Simulation summary

Formula, System, Method, Remark, Barrier height for polarization switching [meV per formula unit], "ΔE between final and initial polarization states, E_final − E_initial, with dopants kept on their original sites [meV per formula unit]"
wz-AlN with a cation-site B concentration of 2.08%, "zero stress, single Al47BN48 SQS, homogeneous polarization switching via the nonpolar h-BN-like phase", GGA-PBEsol, not checked against measurements, 207.3, 0.0